First-principles data

ScZr2Mg [I-4m2]
functional: M06-SX
density of states within about 0.2 eV of the Fermi level: 0.964 states/eV per atom
mean Fermi velocity: 3.439 10⁵ m/s

La4O4TeS [Cmmm]
functional: r2SCAN
lattice constant a: 5.737 Å
lattice constant b: 12.91 Å
lattice constant c: 5.737 Å
density: 6.091 g/cm³
mean distance to the nearest neighbour: 2.596 Å
shortest distance from La to its first shell of neighbours: 2.371 Å

LaAg4In2 [I4/mmm]
functional: PET-MAD-S 1.6 (machine-learned potential)
lowest optical phonon at the zone centre (negative if imaginary): 47.18 cm⁻¹

TiAu4Zn3 [P4/mmm]
functional: r2SCAN
theoretical band gap: 0.00 eV

methane [I-43m], at 2 GPa
functional: vdW-DF3-opt2
remark: doubtful: the pseudopotential, basis or grid may have caused an error
volume: 7.3 Å³/atom

Sr3CaS3O [P4/mmm]
functional: r2SCAN
volume: 24.5 Å³/atom

ordered Ti0.25Hf0.25Zr0.5 [P4/mmm]
functional: LDA
density of states within about 0.2 eV of the Fermi level: 1.586 states/eV per atom
mean Fermi velocity: 3.793 10⁵ m/s

SrPbAs [Cmcm]
functional: PBEsol
density: 7.271 g/cm³
mean distance to the nearest neighbour: 3.010 Å
lattice constant a: 4.728 Å
lattice constant b: 18.13 Å
lattice constant c: 3.941 Å
mean distance from the Pb site to its 8 nearest neighbours: 3.386 Å

tungsten diarsenide [P-6m2]
functional: MACE-MPA-0 (machine-learned potential)
lowest optical phonon at the zone centre (negative if imaginary): 152.6 cm⁻¹

Rb2SeCl6 [Fm-3m]
functional: WC
theoretical band gap: 2.48 eV

Rh2Sn3Pb [Fmm2], at 12 GPa
functional: PBEsol
volume: 18.4 Å³/atom

IrAl3 [P-3m1]
functional: HSE06
remark: doubtful
mean Fermi velocity: 5.684 10⁵ m/s

Cd2Pb2SSe3 [P3m1]
functional: LAK
theoretical smallest direct gap: 1.853 eV

Ti4NiGaC2 [P-6m2]
functional: HSE06
density of states within about 0.2 eV of the Fermi level: 0.284 states/eV per atom
shear modulus (Hill average): 98.43 GPa
Young's modulus (Hill average): 247.6 GPa
elastic constant C11: 320.8 GPa
elastic constant C12: 73.80 GPa
elastic constant C13: 116.5 GPa

MgSnSe2 [P-3m1]
functional: CAM-B3LYP
volume: 24.7 Å³/atom

ordered Si0.5Sn0.5 [R-3m], -0.5% axial strain in the [0001] direction
functional: OFR2
theoretical band gap: 0.00 eV